First-principles data

| compound | space group | functional | remark | result |
|---|---|---|---|---|
| CoPd2O6 (cobalt palladium oxide) | P-31m | r2SCAN+U+rVV10 | - | hole mass (in the ab plane) 2.5 m_e; hole mass (along c) 5.9 m_e |
| Cs2NaCaF6 (cesium sodium calcium fluoride) | Fm-3m | r²SCAN | - | interband ε2 (3 eV) 0.00; interband ε2 (5 eV) 0.00 |
| KNiPuBr6 (potassium nickel plutonium bromide) | P-31c | r2SCAN+U | - | field gradient Vzz (K) -0.55 ×10²¹ V/m²; field gradient's asymmetry (K) 0.15; quadrupole coupling size (K) 0.797 MHz; highest NQR line (K) 0.400 MHz; field gradient Vzz (Ni) -0.095 ×10²¹ V/m²; field gradient's asymmetry (Ni) 0.80 |
| MgZr2Zn3 | P4/mmm | r²SCAN | - | mean Bader basin volume (Mg) 6.3 Å³; mean Bader basin volume (Zr) 16.9 Å³; mean Bader basin volume (Zn) 22.6 Å³ |
| Li4CoCl6 (lithium cobalt chloride) | Cc | r2SCAN+U | - | volume 22 Å³ per atom |
| Fr2Mg3H8 (francium magnesium hydride) | C2/m | r²SCAN | - | mean electron effective mass 0.46 electron masses |
| Mn4O7F | Pc | r2SCAN+U | - | formation energy -1.9 eV per atom |
| intermetallic ScRhGa3 | Pm-3m | r²SCAN | - | permittivity at 633 nm (ε1) 5.7; permittivity at 633 nm (ε2) 21 |
| Co3Si2 (cobalt silicide) | P-3m1 | r²SCAN | metallic, and in good metals electrons carry most of the heat | bulk over shear modulus 1.84; longitudinal sound speed 7.46 km/s; transverse sound speed 4.19 km/s; mean sound speed 4.66 km/s; Debye temperature 619 K; minimum lattice thermal conductivity 1.8 W/(m K) |
| SrBiAs (strontium bismuth arsenide) | P21/m | r2SCAN+rVV10 | - | bulk modulus 38 GPa |
| KLiFe2Br8 (potassium lithium iron bromide) | P-3 | r2SCAN+U+rVV10 | - | electron density of states mass 15 m_e; effective density of conduction states at 300 K 1.5e+21 per cm³; distance to the next conduction band of its spin 0.00 eV; hole mass 4.2 m_e; hole density of states mass 5.8 m_e; effective density of valence states at 300 K 3.5e+20 per cm³ |
| Cs3LaSb2O6 | P-3m1 | HSE | - | computed band gap 4.0 eV |
| LiCdSb (lithium cadmium antimonide) | F-43m | r2SCAN+rVV10 | - | nearest neighbours (Cd–Sb) 2.88 Å; nearest neighbours (Li–Sb) 2.88 Å |
| Cs3RbZn2Cl8 (cesium rubidium zinc chloride) | P-3m1 | r2SCAN+rVV10 shifted to the HSE06 gap | - | refractive index at long wavelengths 1.61; electronic permittivity 2.60; refractive index at 589 nm 1.63; birefringence at long wavelengths 0.033; birefringence at 589 nm 0.035; Abbe number 48 |
| intermetallic PaIrAl5 | P4/mmm | r²SCAN | - | mean Bader charge (Pa) 0.84 e; mean Bader charge (Ir) -5.04 e; mean Bader charge (Al) 0.84 e |
| MgMnFeO4 | P4122 | r2SCAN+U | - | net magnetic moment 0.1 μB per atom |